First-principles data

At the r²SCAN level, a substrate-free layer, 1.14 nm thick, parallel to the (001) plane of PTa (I4_1md, #109) (8 atomic layers thick, inequivalent surfaces, Ta-terminated top covered by an ordered nitrogen overlayer at 9 atoms nm⁻²) shows a separation of atomic planes 1 and 2 from the top after relaxation of 1.170 angstrom, a separation of atomic planes 2 and 3 from the top after relaxation of 1.835 angstrom and a separation of atomic planes 3 and 4 from the top after relaxation of 0.964 angstrom.

At the r²SCAN level, a substrate-free layer, 0.8 nm thick, parallel to the (100) plane of Al2Cu (I4/mcm, #140) (8-layer slab, Al-terminated on both sides, outermost Al–Al interlayer spacing 1.09 Å before relaxation, ordered H adlayer on the top surface at 3.5 atoms/nm²) shows a separation of atomic planes 1 and 2 from the top after relaxation of 0.926 angstrom, a separation of atomic planes 2 and 3 from the top after relaxation of 0.888 angstrom and a separation of atomic planes 3 and 4 from the top after relaxation of 0.994 angstrom.

According to r²SCAN, a substrate-free layer, 0.46 nm thick, parallel to the (010) plane of RhSi (Pnma, #62) (thickness of 3 atomic planes) (remark: magnetic here, unlike the bulk, perhaps spuriously) has a separation of atomic planes 1 and 2 from the top after relaxation of 1.446 angstrom and a separation of atomic planes 2 and 3 from the top after relaxation of 1.446 angstrom.